Simulation summary

crystal; symmetry; method; maximum local magnetic moment [μB]; net magnetization [T]; magnitude of the spin polarization at the Fermi level [%]; E(lowest non-FM order) − E(FM) [meV per magnetic atom]
Ti4FeNi3Pb3Bi; R3m; r2SCAN meta-GGA; 2.12; 0.00; 0.00; -10